{"compound": "Ti4Nb4Si5Ge3", "space_group": "Pm", "system": "+1.5% uniaxial strain along [100], other dimensions held", "method": "GGA-PBEsol", "calculated band gap E_g [eV]": 0.00}
{"compound": "WMoS6", "space_group": "Cmmm", "method": "r²SCAN", "remark": "doubtful: it includes the strain energy of another functional's geometry", "E_form [eV/atom]": -0.11}
{"compound": "RuPtCuAl3", "space_group": "Pmmm", "method": "PET-OMAD-S (machine-learned potential)", "cell volume per atom [Å³ per atom]": 15.9}
{"compound": "Ti6TaVC4", "space_group": "Cm", "method": "LDA", "remark": "doubtful: it includes the strain energy of another functional's geometry", "E_form [eV/atom]": -0.62}
{"compound": "Ni3PdSi4", "space_group": "Pm", "system": "uniaxial strain ∥ [010]: +1.2%", "method": "GGA-PBEsol", "a-axis lattice constant [angstrom]": 5.182, "unit-cell parameter b [angstrom]": 3.434, "c [angstrom]": 5.643, "mass density [g/cm³]": 6.529, "average nearest-neighbor distance ⟨d_NN⟩ [angstrom]": 2.299, "minimum first-shell distance around Si [angstrom]": 2.236}
{"compound": "ordered Mg0.5Cd0.5SnO2", "space_group": "Pm", "method": "PBE+D3(BJ)", "E_form [eV/atom]": -1.50}
{"compound": "ReAg2Cl6", "space_group": "R-3", "system": "(0001) plane strained biaxially by -2.4%, remaining dimensions unchanged", "method": "HSE06@PBE", "calculated band gap E_g [eV]": 2.19}
{"compound": "B2PN", "space_group": "P-4m2", "system": "at the lattice parameters of B2AsN", "method": "HSE03", "calculated direct band gap [eV]": 1.252}
{"compound": "Ba3LaAs2", "space_group": "Immm", "method": "MACE-MPA-0 (machine-learned potential)", "bulk modulus K [GPa]": 29}
{"compound": "CdZnPF", "space_group": "P-6m2", "method": "PET-MAD-S 1.6 (machine-learned potential)", "E_form [eV/atom]": -1.06}
{"compound": "Ga2AlP3", "space_group": "Imm2", "method": "GGA-PBE", "mass density [g/cm³]": 3.437, "average nearest-neighbor distance ⟨d_NN⟩ [angstrom]": 2.382, "a-axis lattice constant [angstrom]": 3.897, "unit-cell parameter b [angstrom]": 11.68, "c [angstrom]": 5.503, "mean P-site bond distance (CN = 4) [angstrom]": 2.385}
{"compound": "SnPbGeSi3N8", "space_group": "Pm", "method": "HSE06@PBE", "calculated direct band gap [eV]": 2.310}
{"compound": "MnFePtNi", "space_group": "Pmmm", "system": "+2.4% biaxial strain in the (001) plane", "method": "LDA", "first-shell Pt bond distance (max.) [angstrom]": 2.599, "strain component in the direction normal to (001) [%]": -2.355}
{"compound": "MgCoMo2O8", "space_group": "C2/m", "method": "PBE+U", "cell volume per atom [Å³ per atom]": 13.8}
{"compound": "MgGeZnO3", "space_group": "P3m1", "system": "on the lattice of MgCdZnO3", "method": "SevenNet-0 (machine-learned potential)", "remark": "without LO-TO splitting", "maximum zone-center phonon frequency (no LO-TO splitting) [cm^-1]": 550}
{"compound": "BAlAsSb", "space_group": "R3m", "method": "PET-OMAD-S (machine-learned potential)", "remark": "without LO-TO splitting", "maximum zone-center phonon frequency (no LO-TO splitting) [cm^-1]": 593}
{"compound": "WNbO4", "space_group": "Cmmm", "system": "+4.5% biaxial strain in the (001) plane", "method": "GGA-PBEsol", "first-shell O bond distance (max.) [angstrom]": 2.131, "strain component in the direction normal to (001) [%]": -2.554}
{"compound": "ordered Cd0.5Hg0.5S", "space_group": "R3m", "system": "+1% uniaxial deformation along [11-20], cell otherwise fixed", "method": "WC", "calculated band gap E_g [eV]": 0.30}
{"compound": "WTe2", "system": "free-standing 2D crystal, in-plane uniaxial ε = +0.8%, ⊥ shortest lattice translation", "method": "GGA-PBEsol", "ionisation energy [eV]": 4.77}
{"compound": "YCuOS", "space_group": "Pmm2", "system": "at 20 GPa", "method": "GGA-PBEsol", "a-axis lattice constant [angstrom]": 3.649, "unit-cell parameter b [angstrom]": 4.157, "c [angstrom]": 3.763, "mass density [g/cm³]": 5.833, "average nearest-neighbor distance ⟨d_NN⟩ [angstrom]": 2.083, "first-shell Cu bond distance (max.) [angstrom]": 2.240}
{"compound": "NbNO", "space_group": "I41md", "system": "-1.5% biaxial strain in the (001) plane", "method": "GGA-PBEsol", "E_strained − E_unstrained [meV per atom]": 5.878, "average in-plane stress (σ_xx + σ_yy)/2 (tensile > 0) [GPa]": -4.491}
{"compound": "ordered Ga0.75Al0.25As", "space_group": "Pmm2", "system": "uniaxial strain ∥ [100]: +3%", "measured": "Ga0.75Al0.25As (alloy, F-43m): band gap = 1.81 eV (film, 300 K, direct, reflectivity)", "method": "HSE06@PBE", "calculated band gap E_g [eV]": 1.30}
{"compound": "KGeAsCl2", "space_group": "P-6m2", "system": "pressure: 3 GPa", "method": "GGA-PBE", "calculated band gap E_g [eV]": 0.00}
{"compound": "K4Pd3AuPb4", "space_group": "C222", "method": "SevenNet-0 (machine-learned potential)", "remark": "without LO-TO splitting", "maximum zone-center phonon frequency (no LO-TO splitting) [cm^-1]": 139}
{"compound": "GeSi3O8", "space_group": "C2", "method": "optB88-vdW", "E_form [eV/atom]": -2.67}
{"compound": "Li3NiC4", "space_group": "Immm", "method": "PET-OMat-S (machine-learned potential)", "G_VRH [GPa]": 48.36, "aggregate Young's modulus Y (VRH) [GPa]": 117.7, "isotropic Poisson ratio (VRH)": 0.217, "longitudinal sound speed in the polycrystalline material [km/s]": 7.148, "transverse elastic wave velocity in the polycrystal [km/s]": 4.299, "Debye temperature Θ_D from the average sound velocity [K]": 654.5}
{"compound": "NiTaO4", "space_group": "Cmmm", "method": "GGA-PBEsol", "magnetization M [μB/atom]": 0.19}
{"compound": "Ru2Al9", "space_group": "P21/c", "method": "optB86b-vdW", "average DOS within approximately ±0.4 eV of the Fermi level [states/eV per atom]": 0.377}
{"compound": "ordered PbS0.75Se0.25", "space_group": "R-3m", "system": "biaxially strained by -3% in the (0001) plane", "method": "MACE-MPA-0 (machine-learned potential)", "cell volume per atom [Å³ per atom]": 27.2}
{"compound": "La3Mn8B6", "space_group": "Fmmm", "method": "GGA-PBE", "magnetization M [μB/atom]": 0.82}
{"compound": "cubic HfO2", "space_group": "Fm-3m", "measured": "HfO2 (monoclinic, P21/c): formation enthalpy = -1144.7 kJ/mol (298 K)", "method": "r²SCAN", "remark": "doubtful: it includes the strain energy of another functional's geometry", "E_form [eV/atom]": -3.84}
{"compound": "BaMg2Bi2", "space_group": "P-3m1", "system": "+2.4% uniaxial strain along [0001]", "method": "GLLB-SC", "calculated direct band gap [eV]": 1.521}